Simulation summary

| Formula | Symmetry | Method | Result |
|---|---|---|---|
| Ga$_{3}$K$_{3}$As$_{4}$O$_{12}$ | I-43d | r²SCAN | magnetic moment 0.0 μB per atom |
| (210) CdTb$_{2}$Te$_{4}$ surface | Fd-3m | r²SCAN | surface energy γ 0.5 J m-2 |